Computed values

compound	symmetry	system	functional	result
MgTeMoO₆	-	free-standing 2D crystal	BEEF-vdW	ionization potential 8.24 eV
(101) Fe₃B₂ surface	P4/mbm	6.3 Å film	PET-OMat-S (machine-learned potential)	surface energy 2.78 J/m²